| Compound | System | Method | Remark | Hf 4f7/2 core ionization energy (relative to the vacuum level of the surface with no adsorbate, calibrated using one experimental peak) [eV] |
|---|---|---|---|---|
| clean ($\bar{1}$11) face of HfO$_{2}$ in the monoclinic phase | surface Hf atom (bonded to 6 O, and to F of the adsorbate; 1.3 Å below the adsorbate-free surface's top heavy atom; one of 2 alike) beside reacted SiF4 (split into F3Si (on Hf and O) and F (on Hf)), coverage 0.76 per nm² | r2SCAN ΔSCF on r2SCAN+rVV10 geometries | its lab check passed, but had no case like this; its calibration, in a metal, may not carry over; other products may be lower; less sure for a transition metal in a compound | 21.67 |